Simulation summary

Crystal  System  Functional  Remark  Initial-state Zn 1s core-level shift (CLS) from the mean Zn binding energy in the defect-free film [eV]  Defect-induced initial-state shift in the Zn 1s binding energy of the same atom [eV]
amorphous In-Ga-Zn oxide (In:Ga:Zn = 1:1:4)  Zn atom (bonded to 4 O; 3.97 Å from the defect) at an O vacancy (charge +2; the missing O was bonded to 4 Zn; nearest metals Zn at 1.9 Å, Zn at 2.0 Å, Zn at 2.2 Å, Zn at 2.5 Å and Zn at 3.4 Å)  r²SCAN  not checked against measurements; a learned potential made the glass; includes a lasting rearrangement of the glass; without the cell's charged background, about 0.2 eV higher per unit of positive charge; with the core hole its sign may differ  0.19  0.12
non-crystalline In–Ga–Zn oxide with [In]:[Ga]:[Zn] = 2:1:3  Zn atom (bonded to 4 O; 3.78 Å from the defect) at an O vacancy (charge +2; the missing O was bonded to 1 In, 1 Ga and 2 Zn; nearest metals Zn at 2.1 Å, Zn at 2.3 Å, In at 2.4 Å, Ga at 2.4 Å and Zn at 3.3 Å)  r²SCAN  not checked against measurements; a learned potential made the glass; without the cell's charged background, about 0.2 eV higher per unit of positive charge; with the core hole its sign may differ  -0.01  0.26
non-crystalline In–Ga–Zn oxide with [In]:[Ga]:[Zn] = 3:1:2  Zn atom (bonded to 5 O; 3.65 Å from the defect) at an O vacancy (charge +2; the missing O was bonded to 4 In; nearest metals In at 2.3 Å, In at 2.4 Å, In at 2.5 Å, In at 2.6 Å and Ga at 3.5 Å)  r²SCAN  not checked against measurements; a learned potential made the glass; without the cell's charged background, about 0.2 eV higher per unit of positive charge; with the core hole its sign may differ  -0.17  -0.01
In-Zn-O in the amorphous phase (In:Zn at. ratio 1:2)  Zn atom (bonded to 4 O; 2.87 Å from the defect) at an O vacancy (charge 0; the missing O was bonded to 3 Zn; nearest metals Zn at 1.5 Å, Zn at 1.7 Å, Zn at 1.7 Å, Zn at 2.9 Å and Zn at 3.2 Å)  r²SCAN  not checked against measurements; a learned potential made the glass; with the core hole its sign may differ  -0.04  0.14
non-crystalline In–Ga–Zn oxide with [In]:[Ga]:[Zn] = 5:1:6  Zn atom (bonded to 4 O; 3.54 Å from the defect) at an O vacancy with one H 3.7 Å away (charge -1; as H on metal; the missing O was bonded to 2 In and 2 Zn; the metals nearest to the vacant site are Zn at 1.8 Å, In at 2.0 Å, Zn at 2.3 Å, In at 2.7 Å and In at 3.4 Å)  r²SCAN  not checked against measurements; a learned potential made the glass; it may ionize in a larger cell; metals trap two of the electrons, and in HSE06 such forms are almost never as stable as charge +1; without the cell's charged background, about 0.2 eV higher per unit of positive charge; with the core hole its sign may differ  -0.32  -0.15
Ga-Zn-O in the amorphous phase (Ga:Zn at. ratio 1:2)  Zn atom (bonded to 3 O; to 4 O without the defect; 2.38 Å from the defect) at an O vacancy holding one H (charge +1; as H on metal; the missing O was bonded to 4 Zn; nearest metals Zn at 1.7 Å, Zn at 1.9 Å, Zn at 2.1 Å, Zn at 2.4 Å and Zn at 3.4 Å)  r²SCAN  not checked against measurements; a learned potential made the glass; without the cell's charged background, about 0.2 eV higher per unit of positive charge; with the core hole its sign may differ  1.36  0.81
non-crystalline In–Ga–Zn oxide with [In]:[Ga]:[Zn] = 2:1:1  Zn atom (bonded to 4 O; 3.31 Å from the defect) at interstitial H (charge -1; as H on metal; nearest metals In at 1.8 Å, In at 2.1 Å, In at 2.8 Å, Ga at 3.1 Å and In at 3.2 Å)  r²SCAN  not checked against measurements; a learned potential made the glass; usually not the lowest form at this charge; without the cell's charged background, about 0.2 eV higher per unit of positive charge; with the core hole its sign may differ  0.02  -0.31
Ga-Zn-O in the amorphous phase (Ga:Zn at. ratio 2:1)  Zn atom (bonded to 4 O; 3.69 Å from the defect) at an O vacancy (charge +2; the missing O was bonded to 2 Ga and 2 Zn; nearest metals Ga at 2.1 Å, Zn at 2.2 Å, Ga at 2.4 Å, Ga at 3.5 Å and Zn at 3.5 Å)  r²SCAN  not checked against measurements; a learned potential made the glass; includes a lasting rearrangement of the glass; without the cell's charged background, about 0.2 eV higher per unit of positive charge; with the core hole its sign may differ  0.20  -0.43